Compound	Symmetry	System	Functional	Remark	Substitutional energy [eV]
SiGe	R-3m, no. 166	P on the Ge site, -1% biaxial strain in the (0001) plane (cubic {111}), 1 in 14 substituted	PBE	doubtful: it includes the strain energy of another functional's geometry	0.2
CdAlGaS<sub>4</sub>	P2, no. 3	Bi on the Cd site (site 2 of 2), 1 in every 4 substituted	MACE-MPA-0 (machine-learned potential)	-	1.7
NbC	F-43m, no. 216	Sb on the Nb site, 1 in every 16 substituted	PBE	-	3.3
AlB<sub>2</sub>N<sub>3</sub>	I-4m2, no. 119	Cd on the Al site, 1 in every 5 substituted	PBEsol	-	6.3